At the AM05 level, bromine substituting for tellurium in LiNaTe [Pnma, orthorhombic] (1 of 8 replaced) shows a calculated largest energy gap near the Fermi level of 2.014 eV and a calculated energy of the lowest unoccupied state relative to the highest occupied state of 0.000 eV.
At the B3LYP level, Zn₄CdMgS₆ [P3m1, trigonal] shows a calculated largest energy gap near the Fermi level of 3.175 eV and a calculated energy of the lowest unoccupied state relative to the highest occupied state of 3.175 eV.
According to HSE, a neutral aluminum antisite on the tellurium site in SnAl₂Te [I4̄2d, tetragonal] (32-atom supercell) has a calculated largest energy gap near the Fermi level of 0.644 eV, a calculated energy of the lowest unoccupied state relative to the highest occupied state of 0.000 eV, a net μ_spin per cell of 1 μB and a maximum site-projected spin moment of 0.056 μB.
At the LC-ωPBE level, Bi₂Ba₂O₂Se₃ [C2/m, monoclinic] shows a calculated largest energy gap near the Fermi level of 5.934 eV and a calculated energy of the lowest unoccupied state relative to the highest occupied state of 5.934 eV.
According to HSE12s, a neutral vacant lead site (site 1 of 3) in SnPb₅Se₆ [P3̄m1, trigonal] (36-atom supercell) (remark: doubtful) has a calculated largest energy gap near the Fermi level of 0.724 eV.
According to HSEsol, germanium substituting for arsenic (4-fold site) in Ba₃PAs [Cmmm, orthorhombic] (1 of 6 replaced) has a calculated largest energy gap near the Fermi level of 0.495 eV, a calculated energy of the lowest unoccupied state relative to the highest occupied state of 0.495 eV, a net μ_spin per cell of 1 μB and a maximum site-projected spin moment of 0.524 μB.
At the DD-r²SCANH level, Rb₂As₃ [Fmmm, orthorhombic] shows a calculated largest energy gap near the Fermi level of 1.468 eV and a calculated energy of the lowest unoccupied state relative to the highest occupied state of 1.468 eV.
At the HSE level, a neutral vacant phosphorus site in AgScP₂O₇ [C2, monoclinic] (33-atom supercell) shows a calculated largest energy gap near the Fermi level of 2.123 eV, a calculated energy of the lowest unoccupied state relative to the highest occupied state of 1.641 eV, a net μ_spin per cell of 3 μB and a maximum site-projected spin moment of 0.674 μB.
According to DD-r²SCANH+SOC, a neutral scandium antisite on the aluminum site (site 1 of 2) in Al₂InSc₂N₅ [Imm2, orthorhombic] (50-atom supercell) has a calculated largest energy gap near the Fermi level of 2.696 eV and a calculated energy of the lowest unoccupied state relative to the highest occupied state of 2.696 eV.
At the HSE level, copper substituting for iron in In₂FeSe₄ [I4̄, tetragonal] (1 of 5 replaced) (remark: doubtful) shows a calculated largest energy gap near the Fermi level of 1.187 eV and a calculated energy of the lowest unoccupied state relative to the highest occupied state of 1.187 eV.
According to RS-DDH, neutral copper at an interstitial site in HgNO₃I [Pnma, orthorhombic] (48-atom supercell) (remark: doubtful) has a calculated largest energy gap near the Fermi level of 1.950 eV.
At the LDA level, a neutral vacant titanium site (site 2 of 2) in SnTi₂ZrS₈ [P3m1, trigonal] (36-atom supercell) shows a calculated largest energy gap near the Fermi level of 0.320 eV and a calculated energy of the lowest unoccupied state relative to the highest occupied state of 0.320 eV.
According to TASK, Bi substituting for S (next to 1 Cd and 3 Mg) in Mg3Cd4S4Se3 [P1] (1 in 8) has a calculated largest energy gap near the Fermi level of 1.099 eV and a calculated energy of the lowest unoccupied state relative to the highest occupied state of 1.099 eV.
According to HSE, a neutral Na vacancy in NaAuPbTe2 [P-1] (30-atom cell) has a calculated largest energy gap near the Fermi level of 1.459 eV and a calculated energy of the lowest unoccupied state relative to the highest occupied state of 0.000 eV.
According to N12, silicon substituting for nitrogen in AgH₄WNS₄ [I4̄, tetragonal] (1 of 4 replaced) has a calculated largest energy gap near the Fermi level of 1.835 eV and a calculated energy of the lowest unoccupied state relative to the highest occupied state of 0.000 eV.
At the HSE level, lanthanum substituting for yttrium (site 1 of 4) in Al₄Y₄O₁₁ [Pm, monoclinic] (1 of 8 replaced) shows a calculated largest energy gap near the Fermi level of 2.908 eV and a calculated energy of the lowest unoccupied state relative to the highest occupied state of 2.733 eV.
According to HSE, Al₃GaIn₂P₆ [C2, monoclinic] has a calculated largest energy gap near the Fermi level of 2.255 eV and a calculated energy of the lowest unoccupied state relative to the highest occupied state of 2.255 eV.
At the r²SCAN level, bismuth substituting for calcium in orthorhombic perovskite TiCaO₃ (12.5% Bi substitution) (remark: doubtful: the moment doesn't fit the electron count, so bands are partly filled on this k-mesh) shows a calculated largest energy gap near the Fermi level of 2.520 eV and a calculated energy of the lowest unoccupied state relative to the highest occupied state of 0.000 eV. Measurements on undoped TiCaO3 (Pnma) find a band gap of 3.6 eV (approximate).
At the mBEEF level, InScYN₃ [P2/m, monoclinic] shows a calculated largest energy gap near the Fermi level of 1.620 eV and a calculated energy of the lowest unoccupied state relative to the highest occupied state of 1.620 eV.
At the r²SCAN level, ordered AlP₀.₅Sb₀.₅ [Cm, monoclinic] shows a calculated largest energy gap near the Fermi level of 1.073 eV and a calculated energy of the lowest unoccupied state relative to the highest occupied state of 1.073 eV.
At the HSE06+D3(BJ) level, a neutral tantalum self-interstitial in TaCl₄ [C2/m, monoclinic] (40-atom supercell) (remark: doubtful: the run may have ended in a false, metastable or unconverged electronic or spin state) shows a calculated largest energy gap near the Fermi level of 0.952 eV, a calculated energy of the lowest unoccupied state relative to the highest occupied state of 0.952 eV and a maximum site-projected spin moment of 0.284 μB.
At the LDA level, NiCdRb₂F₆ [Fm3̄m, cubic] (remark: not the ground state) shows a calculated largest energy gap near the Fermi level of 0.663 eV and a calculated energy of the lowest unoccupied state relative to the highest occupied state of 0.663 eV.
At the r²SCAN0 level, sulfur substituting for nitrogen (site 2 of 2) in orthorhombic BeSiN₂ [Pna2₁, orthorhombic] (1 of 32 replaced) shows a calculated largest energy gap near the Fermi level of 3.801 eV, a calculated energy of the lowest unoccupied state relative to the highest occupied state of 3.297 eV, a net μ_spin per cell of 1 μB and a maximum site-projected spin moment of 0.152 μB.
According to GGA-PBEsol, a neutral gallium antisite on the tellurium site (site 4 of 4) in Ga₄InTe₇ [Pmn2₁, orthorhombic] (24-atom supercell) has a calculated largest energy gap near the Fermi level of 0.331 eV and a calculated energy of the lowest unoccupied state relative to the highest occupied state of 0.000 eV.